{"compound": "ScBiSb2S3Te3", "space_group": "Pm", "method": "DFT (r2SCAN)", "remark": "doubtful: it includes the strain energy of another functional's geometry", "enthalpy of mixing ΔH_mix from the Pm end members Bi2Sb2S3Te3 and Sc2Sb2S3Te3 [meV atom⁻¹]": -9.257}